Simulation summary

Formula & Space group & Method & V/N [Å^3/atom] \\
\hline
La6SbPSe4 & C2/m, no. 12 & HSE06 hybrid DFT & 29.1 \\
SnSiC2 & Cm & r2SCAN meta-GGA & 13.4 \\